We ran HSE06 ΔSCF on r2SCAN geometries on substitutional C on the O site complexed with substitutional N on the O site in alpha-Al2O3 (R-3c, #167) (charge -1, atom: Al with 4 O at 1.82 to 2.29 Å, 1 N at 1.83 Å and 1 C at 1.94 Å, 1.8 Å from the defect) (remark: such values missed their lab check, which had only other elements) and found that its Al 2p core-level shift relative to the perfect crystal is -1.81 eV.